DFT results

ordered CsCuSe0.5S0.5 (Amm2) by r2SCAN+rVV10 => volume 34.1 Å³ per atom
Cr5 Mn6 V1 (Cmmm) by DFT (r2SCAN) => volume 14.0 Å³ per atom
C14H12N2NiO4 (P21/c) by r2SCAN+rVV10 => volume 9.2 Å³ per atom
F6 Hf1 K2 (C2/c) by DFT (r2SCAN) => volume 14.2 Å³ per atom
Br6 K1 Ni1 Pd1 (C2) by r2SCAN+U+rVV10 => volume 29.9 Å³ per atom
Ti3 Zr4 (P6_3/m) by DFT (r2SCAN) => volume 20.8 Å³ per atom
NbPd6Zn (P4/mmm) by DFT (r2SCAN) => volume 14.9 Å³ per atom
Tb6TcO12 (R-3) by DFT (r2SCAN) => volume 13.6 Å³ per atom